## baddeleyite-type HfO₂, Wᵢ, charge +3, spin 1/2, about C1 symmetry, nucleus: O with 1 W at 2.03 Å and 3 Hf at 2.14 to 2.22 Å, 2.03 Å from the atom with the most spin
PBEsol on HSE06 geometries results
isotropic ¹⁷O hyperfine coupling a: 0.66 MHz
axial ¹⁷O hyperfine coupling b (A∥ = a + 2b): -4.20 MHz
quadrupole coupling eQVzz/h of ¹⁷O: -2.47 MHz
net spin on the atom (in its Voronoi cell): 0.038 electrons

## pristine Co(0001), S atom (in CH3S; bonded to C, and to 3 Co of the surface) of reacted MeSH (split into CH3S (on Co) and H (on Co)), coverage 1.19 per nm²
RPBE ΔSCF on r2SCAN+rVV10 geometries results
remark: its lab check passed, but had no case like this; other products may be lower
core-level S 2p3/2 binding energy (from the Fermi level, calibrated to one measured line): 162.34 eV

## WF₆ as a crystalline solid, molecular crystal, space group Pnma, 4 formula units per primitive cell
r2SCAN+rVV10//rev-vdW-DF2 results
remark: the same calculation in rev-vdW-DF2 missed its lab check on differences between like compounds; melting and decomposition are ignored; the volume may be wrong, to judge by measurements
log10 of the vapor pressure in Pa (-150 °C): -8.3
log10 of the vapor pressure in Pa (-100 °C): -2.0
log10 of the vapor pressure in Pa (-50 °C): 1.5
log10 of the vapor pressure in Pa (25 °C): 4.4
sublimation temperature at a vapor pressure of 1 Torr: 237 K

## gas-phase dissociative ionization e⁻ + SiMe(SiH3) → Si(SiH3) + CH3⁺ + 2 e⁻
B2GP-PLYP-D3(BJ)//ωB97X-D3(BJ) results
remark: not checked against measurements
thermochemical threshold energy at 0 K: 12.74 eV

## reaction CF₃CH₂CHF₂(g) + e⁻ → CF₃CH₂CHF⁺(g) + F(g) + 2e⁻, parent molecule: 1,1,1,3,3-pentafluoropropane
CCSD(T)//ωB97X-D3(BJ) results
thermochemical threshold energy at 0 K: 13.61 eV

## homogeneous gas reaction in which Ir(CH₂CHCH₂)(CO)₃ oxidatively adds Si₂H₆ to afford Ir(CH₂CHCH₂)(SiH₃)₂(CO)₃
ωB97X-D3(BJ) results
Hirshfeld charge on the Ir in the product: 0.02 e

## polar Pca2₁ phase of Hf₀.₅Zr₀.₅O₂ with 12.5 cat.% Y and compensating vacancies on 3.12% of O sites, (111) film at 0% biaxial strain, one quasi-random Hf14Zr14Y4O62 cell, single domain, axis 1 the long one and 3 along the polarization as counted from fluorite
r2SCAN+rVV10 results
remark: not checked against measurements
elastic constant C11: 337 GPa
elastic constant C22: 383 GPa
elastic constant C33: 387 GPa
elastic constant C23: 133 GPa
elastic constant C13: 115 GPa
elastic constant C12: 145 GPa

## amorphous InGaZnO4 of low density (4.75 g/cm³), In atom (neighbours O at 2.04, 2.05, 2.12, 2.22 and 2.30 Å; nearest metal Ga at 2.89 Å; 3.99 Å from the defect) at an O vacancy holding one H (charge 0; as H on metal; the missing O was bonded to 2 In and 1 Ga; nearest metals Ga at 1.8 Å, In at 2.0 Å, In at 3.0 Å, Zn at 3.1 Å and In at 3.8 Å)
LAK on r2SCAN geometries results
remark: not checked against measurements; a learned potential made the glass; the isotropic part lacks core polarization; this form is never the stable one in HSE06
isotropic ¹¹⁵In hyperfine coupling: -30.2 MHz
principal ¹¹⁵In hyperfine value (smallest in size): -28.3 MHz
principal ¹¹⁵In hyperfine value (middle in size): -30.4 MHz
principal ¹¹⁵In hyperfine value (largest in size): -31.8 MHz

## one Cl atom filling a monovacancy 2.3 Å beneath the Ru(101̄1) surface
BEEF-vdW on rescaled rev-vdW-DF2 geometries results
remark: the same calculation in rev-vdW-DF2 missed its lab check on pure metals
substitution energy (Cl taken from gaseous HCl minus ½ H2, Ru returned to solid Ru): 4.68 eV
segregation energy (from the like site 4.4 Å deep, negative if this site is favored): 0.18 eV

## α-cristobalite SiO₂(101) with a surface F concentration of 4.9 × 10¹⁴ atoms/cm², etch step (*O)3SiF + HF(g) → (*O)2SiF2 + *OH (HF breaking the Si-O back bond), 1.63 nm² cell
transition-state theory on HSE06-D3(BJ)//r2SCAN+rVV10 results
remark: r2SCAN+rVV10 missed its lab check on barriers
log10 of the rate of crossing the barrier in s⁻¹ (from the gas at 1 Torr, per free site, 25 °C): -14.9
log10 of the rate of crossing the barrier in s⁻¹ (from the gas at 1 Torr, per free site, 250 °C): -7.5
log10 of the rate of crossing the barrier in s⁻¹ (from the gas at 1 Torr, per free site, 600 °C): -3.4
log10 of the rate constant of crossing the barrier in s⁻¹ (from the adsorbed state, 25 °C): -7.5

## OH/H-terminated Si(100)-(2×1) (one of each per dimer, all OH on the same side of the dimer row), C atom (in a molecule with no bond to the surface; bonded to H and 2 O) of intact adsorbed HCOOH, coverage 0.85 per nm²
r2SCAN on r2SCAN+rVV10 geometries results
remark: at best metastable, as a reacted form is lower; less sure, as electrons probably drifted into a level that the hole pulls down; a charge-transfer final state, so the main line may lie higher
Bader charge of C (with the core hole, counting its charge): 0.42 e
adsorbate's gain of Bader electrons with the core hole (which overstates the charge transfer): 0.57

## antipolar Pbca-Hf₀.₅Zr₀.₅O₂ with 6.25% of the host cations replaced by manganese and 3.12% of the oxygen sites left vacant to compensate, stress-free, one quasi-random Hf15Zr15Mn2O62 cell
r²SCAN results
remark: not checked against measurements
energy relative to the polar Pca21 phase: -11.8 meV per formula unit

## pair of neutral O and Fe atoms in vacuum, lowest electronic state found, head-on collision, by centre-of-mass energy
scalar-relativistic MP2 results
remark: not checked against measurements; far from CCSD(T), as second order isn't enough
distance of closest approach (at 1 eV): 1.219 Å
distance of closest approach (at 3 eV): 1.173 Å
distance of closest approach (at 10 eV): 1.072 Å

## ionizing collision of an electron with a free MoO₂Cl₂(OH₂) molecule producing MoO₂Cl(OH₂) + Cl⁺ + 2e
PBE0-D3(BJ)//ωB97X-D3(BJ) results
remark: not checked against measurements
thermochemical threshold energy at 0 K: 16.50 eV

## gaseous BH(OH), name: hydrido(hydroxo)boron
ωB97M-V//ωB97X-D3(BJ) results
change in the cation's energy on relaxing from the neutral's geometry: -1.45 eV

## an isolated pair of neutral Ca and Cr atoms, lowest electronic state found, spin-unrestricted
scalar-relativistic MP2 results
remark: unlike r2SCAN's
net number of unpaired spins (0.9 Å apart): 0.00
net number of unpaired spins (1.1 Å apart): 2
net number of unpaired spins (1.2 Å apart): 2
net number of unpaired spins (1.4 Å apart): 2
net number of unpaired spins (1.5 Å apart): 2
net number of unpaired spins (1.6 Å apart): 2

## vacancy of Se beside a vacancy of Se across the layer in free-standing monolayer SnSe (puckered)
r2SCAN+rVV10+SOC results
remark: one charge is never the lowest in HSE06 (negative U); an unsure charge correction; such values missed their lab check
transition level above valence band (+2/+1): 0.26 eV
transition level below conduction band (+2/+1): 1.04 eV
transition level relative to the vacuum level (+2/+1): -4.39 eV

## Fd-3m germanium host with phosphorus impurities at 3.12% occupancy of the Ge site (1.4×10²¹ cm⁻³), periodic array of neutral dopants, at the undoped r2SCAN lattice, no spin-orbit coupling, conduction band edge taken at L
LAK on r2SCAN geometries results
remark: not checked against measurements
shift of the valence band edge on doping (aligned at the host's cores): -0.127 eV
spectral weight kept by the valence band edge: 97 %
share of the valence band edge on P: 2.3 %
shift of the conduction band edge on doping (aligned at the host's cores): -0.170 eV
spectral weight kept by the conduction band edge: 95 %
share of the conduction band edge on P: 4.5 %

## rutile SnO₂(110) fluorinated to a coverage of 9.3 F atoms/nm², reaction Sn* + 4 F* → Sn vacancy + SnF4(g) at a top Sn atom (originally bonded to 5 O and 1 F), 1.29 nm² cell
HSE06-D3(BJ)//r2SCAN+rVV10 results
remark: not checked against measurements; sensitive to the slab's thickness
desorption energy of the etch product: 5.73 eV

## the gas-phase dissociation CHF2CHF2 → CHF2CF2 + H, parent molecule: 1,1,2,2-tetrafluoroethane
ωB97M-V//ωB97X-D3(BJ) results
remark: not checked against measurements
bond dissociation energy at 0 K: 4.38 eV

## gaseous ReO2F, name: fluorodioxorhenium
ωB97M-V//ωB97X-D3(BJ) results
Re 5d share of the extra electron's orbital in the relaxed anion: 71 %
O 2p share of the extra electron's orbital in the relaxed anion: 16 %
F 2p share of the extra electron's orbital in the relaxed anion: 7 %
root-mean-square radius of the extra electron's orbital in the relaxed anion: 1.4 Å

## a Si dangling bond (backed by three C) near the interface of SiO2 on the polar faces of 4H-SiC, 0.8 Å into the 4H-SiC from interface 1, the Si face, (0001), of 4H-SiC against SiO2, total charge 0, reaction: Si• + H2O → Si-OH + H
r2SCAN+rVV10 results
remark: one path at one site in one model; the released atom ends up bonded, not free; not checked against measurements
forward barrier: 1.17 eV
reverse barrier: 2.65 eV
reaction energy (final less initial state): -1.47 eV

## water attack facilitated by H₃PO₄(aq) on the SiN_x model cluster Si(NHSiH₃)₂(NH₂)-NHSiH₃ with rupture of the Si–N bond, 3 further explicit waters, etchant at 1 mol/L, associative path
LC-ωPBE-D3(BJ)/SMD//B3LYP-D4 results
remark: this method missed its lab check; the change with temperature is unreliable; probably overstates the barrier, as another protonated group would leave first; another path, with a much lower barrier, may be taken instead; ωB97M-V's Si-N barriers are far below those from measured etch rates
log10 of the Eyring rate per bond in s⁻¹ (80 °C, 1 mol/L of etchant): 4.1
log10 of the Eyring rate per bond in s⁻¹ (160 °C, 1 mol/L of etchant): 5.7

## pair of neutral Ne and V atoms in vacuum, lowest electronic state found, relative to the separate atoms
scalar-relativistic Hartree-Fock results
remark: not checked against measurements
interaction energy (2.6 Å apart): 0.351 eV